rhombohedral ordered Cd₀.₅Zn₀.₅Se(112̄0) [R3m, No. 160], 8.3 Å thick layer
functional: Stillinger-Weber (force field)
surface energy σ: 0.83 J/m^2

monoclinic Pb₆S₃SeTe₂(100) [C2/m, No. 12], 19.8 Å thick layer
functional: PET-MAD-S 1.6 (machine-learned potential)
surface energy σ: 0.35 J/m^2

NiAs-type NiTe(101̄0) [P6₃/mmc, No. 194], 3.4 Å thick layer
functional: LDA
remark: doubtful: it includes the strain energy of another functional's geometry
surface energy σ: 0.83 J/m^2

tetragonal CrMnTe₂(110) [P4/mmm, No. 123], 5.7 Å thick layer
functional: PBE
surface energy σ: 0.23 J/m^2

monoclinic CoPdGe₂(100) [P2₁, No. 4], 4.8 Å thick layer
functional: SevenNet-l3i5 (machine-learned potential)
surface energy σ: 0.61 J/m^2

NiZnSn8 [C222], (100) surface, 6.5 Å film
functional: PBEsol
remark: doubtful: it includes the strain energy of another functional's geometry
surface energy σ: 0.51 J/m^2

orthorhombic TiO₂(001) [Pnma, No. 62], 18.1 Å thick layer
functional: PET-MAD-S 1.6 (machine-learned potential)
surface energy σ: 0.84 J/m^2
experimental value: TiO2 (rutile, P42/mnm): mean surface energy = 2.2 J/m² (surface enthalpy)

rhombohedral InAlS₃(101̄0) [R3̄, No. 148], 3.7 Å thick layer
functional: PBE+D3
remark: doubtful: it includes the strain energy of another functional's geometry
surface energy σ: 0.32 J/m^2

rhombohedral ordered YSc₀.₅Al₀.₅N₂(112̄0) [R3̄m, No. 166], 4.9 Å thick layer
functional: PBE
surface energy σ: 2.27 J/m^2

tetragonal LaC2 [I4/mmm], (001) surface, 6.6 Å film
functional: SevenNet-0 (machine-learned potential)
surface energy σ: 0.67 J/m^2

YAlO3 [R-3c], (11-20) surface, 5.3 Å film
functional: SevenNet-l3i5+D3(BJ) (machine-learned potential)
surface energy σ: 1.52 J/m^2

ZrTiSi2 [Pmc21], (010) surface, 15.4 Å film
functional: PET-OMat-S (machine-learned potential)
surface energy σ: 2.13 J/m^2

rhombohedral Si₃C(112̄0) [R3m, No. 160], 6.6 Å thick layer
functional: MEAM (force field)
surface energy σ: 1.98 J/m^2

scotlandite (PbSO₃), (010) face, 5.4 Å thick layer
functional: PBE
surface energy σ: 0.22 J/m^2

trigonal ordered Ga₀.₇₅Al₀.₂₅N(112̄0) [P3m1, No. 156], 7.9 Å thick layer
functional: PBEsol
surface energy σ: 2.01 J/m^2

Ta2GeTe [Imm2], (010) surface, 7.2 Å film
functional: LDA
remark: doubtful: it includes the strain energy of another functional's geometry
surface energy σ: 2.04 J/m^2